Formula	Symmetry	System	lab value	Method	Remark	Result
ordered Sn0.25Si0.25Ge0.5(11-20) surface	P3m1, #156	8.2 Å film, hydrogen-capped	-	GGA-PBE	doubtful: it includes the strain energy of another functional's geometry	E_surf with the bulk solid and H2 molecules as reference states 0.296 J/m2
MoZrS4	P-6m2, #187	Bi-on-S substitution (Bi_{S}) (next to 3 Mo), 1 in 16	-	PBE+D3(BJ)	-	a 3.374 angstrom; unit-cell parameter c 11.92 angstrom; avg. dopant–NN distance (3 neighbors) 2.898 angstrom; atomic volume change ΔΩ/Ω_0 1.308 %
Na8HfO6	R-3, #148	-	-	WC	doubtful: it includes the strain energy of another functional's geometry	enthalpy of formation -1.7 eV per atom
La3YO6(11-20) surface	P3m1, #156	7.7 Å film	-	r²SCANh	-	calculated energy band gap 3.9 eV
NbW2MoS8	Pmm2, #25	neutral W vacancy (V_{W}) (site 2 of 2), 24-atom cell, from the pure elements	-	r²SCAN+D3(BJ)	-	formation energy E_f 6.9 eV
alpha-tellurium dioxide	-	neutral O vacancy (V_{O}), 24-atom cell, O-rich	-	rSCAN	doubtful: it includes the strain energy of another functional's geometry	formation energy E_f 2.8 eV
WMo2	Fmmm, #69	-	-	GGA-PBE	-	near-Fermi-level density of states (DOS, window half-width ≈ 0.2 eV) 0.572 states/eV per atom; average Fermi velocity 7.462 10⁵ m/s
HfTi2N3	P-3m1	neutral Ti-on-Hf antisite, 24-atom cell, from the pure elements	-	PET-OMat-S (machine-learned potential)	-	formation energy E_f 0.0 eV
Sc2AlInO6	R3	-	-	LAK	-	m_e* 0.50 m₀
TaNb2C3(10-10) surface	P-3m1, #164	8.2 Å film	-	GGA-PBE	-	surface energy 3.1 J/m2
vacancy-ordered double perovskite cesium hexabromoplatinate(110) surface	-	7.8 Å film	-	r2SCAN meta-GGA	-	CBM depth below vacuum 4.8 eV
Ti2N2O	Cmc21, #36	-	-	AM05	-	V/N 16 Å3/atom
HfMn3Fe3Ge6	P2	-	-	GGA-PBEsol	-	a 4.967 angstrom; b-axis lattice constant 7.979 angstrom; unit-cell parameter c 4.985 angstrom; crystallographic density D_x 9.143 g/cm3; ⟨d_NN⟩ 2.487 angstrom; β (conventional cell) 119.5 deg
Ba2TiNbO6	Fm-3m, #225	-	-	MACE-MPA-0 (machine-learned potential)	-	elastic-constant Debye temperature T_D 520.0 K
brucite MgH2O2	P-3m1	sheet, 5 layers	-	PBE+D3(BJ)	doubtful	CBM depth below vacuum 1.1 eV
Ga3Te2Se	Cm, #8	free-standing 2D crystal, 1 layer	-	PBE+D3(BJ)	-	cleavage energy E_cl 0.3 J/m2
Nb2HfO6	P42/mnm	(001) surface, 4.5 Å film	-	HSE06 hybrid DFT	-	ionization potential (IP) 5.6 eV
Hf3Ti2SiC6	P31m, #157	-	-	DFT-LDA	-	V/N 13 Å3/atom
SrAg4Sb2(10-10) surface	R-3m, #166	5.4 Å film	-	GGA-PBEsol	doubtful	near-Fermi-level density of states (DOS, window half-width ≈ 0.2 eV) 0.492 states/eV per atom
Pb4Sb	P-1, #2	Sn-on-Pb substitution (Sn_{Pb}) (next to 10 Pb and 2 Sb), 1 in 28	-	GGA-PBE	-	a 3.654 angstrom; b-axis lattice constant 6.323 angstrom; unit-cell parameter c 7.338 angstrom; atomic volume change ΔΩ/Ω_0 0.129 %
TaN	P-62m	-	TaN (phase not stated): formation enthalpy -58.2 kcal/mol, or -1.26 eV/atom (298 K)	PET-MAD-S 1.6 (machine-learned potential)	-	enthalpy of formation -1.3 eV per atom
Li6Cl4IBr	Cmmm, #65	-	-	PET-OMat-S (machine-learned potential)	-	frequency of the highest optical mode at Γ in the computed cell 347.6 cm^-1
GeAsSe	-	Ga-on-Ge substitution (Ga_{Ge}) (site 2 of 2) in a sheet, 1 in 8	-	r²SCAN+D3(BJ)	doubtful: it includes the strain energy of another functional's geometry	ΔE_sub 0.4 eV
Ga3AlAs2PSb	Pm, #6	-	-	GFN1-xTB (tight binding)	-	V/N 24 Å3/atom